DFT results

## TiCp(OMe)3 adsorbed on bare Cu(111), molecularly adsorbed at 1.14 per nm²
rev-vdW-DF2 results
remark: the same calculation in r2SCAN+rVV10 missed its lab check
adsorption energy (negative if bound): -0.86 eV

## Mo(CO)6/a-SiO2 (4.1 F nm⁻²), molecularly adsorbed at 0.69 per nm²
ωB97M-V//r2SCAN+rVV10 results
remark: not checked against measurements; one small patch, and a learned potential made the glass; the surface is metastable, as it has a lower form
adsorption energy (negative if bound): -0.68 eV

## Me2S adsorbed on hydroxylated α-Al2O3(0001), with 15.3 bridging OH per nm², molecularly adsorbed at 0.73 per nm²
r2SCAN+rVV10 in VASP results
remark: not checked against measurements
adsorption energy (negative if bound): -0.53 eV

## CO/a-HfO2 (6.7 F nm⁻²), molecularly adsorbed at 0.84 per nm²
rev-vdW-DF2//r2SCAN+rVV10 results
remark: not checked against measurements; one small patch, and a learned potential made the glass; the surface is metastable, as it has a lower form
adsorption energy (negative if bound): -0.54 eV

## AlH(CH3)2 adsorbed on Al/Ni-terminated NiAl(110) precovered with 8.5 CO per nm², 0.94 nm² cell
r2SCAN+rVV10//rev-vdW-DF2 results
remark: the same calculation in rev-vdW-DF2 missed its lab check on clean surfaces
adsorption energy E_ads (negative = bound): -1.02 eV

## OH adsorbed on bare TiN(100), coverage 0.86 per nm², intact
rev-vdW-DF2 results
remark: the same calculation in r2SCAN+rVV10 missed its lab check
adsorption energy (negative if bound): -4.03 eV

## pyridine adsorbed on bare Si0.5Ge0.5(100), with buckled dimers (p(2×2)), molecularly adsorbed at 0.82 per nm²
RPBE-D3//r2SCAN+rVV10 results
remark: the same calculation in r2SCAN+rVV10 missed its lab check; one random arrangement of the alloy
adsorption energy (negative if bound): -1.52 eV

## HexSH adsorbed on bare monoclinic WO3(001), coverage 0.92 per nm², intact
ωB97M-V//r2SCAN+rVV10 results
remark: not checked against measurements
adsorption energy (negative if bound): -1.40 eV